Simulation summary

According to vdW-DF-cx, ordered Ga0.125Al0.875P (P3m1, #156) has a calculated widest band gap in the vicinity of the Fermi level of 1.684 eV and a calculated gap between the highest occupied and lowest unoccupied levels of 1.684 eV. At the HSE level, Ru on the vanadium site (Ru_V) in high-pressure delta-vanadium pentoxide (1 in 8) shows a calculated widest band gap in the vicinity of the Fermi level of 1.896 eV, a calculated gap between the highest occupied and lowest unoccupied levels of 1.896 eV and a total spin magnetic moment of the cell of 3 μB. Experiment gives undoped V2O5 (Pmmn) a band gap of 2.1 eV.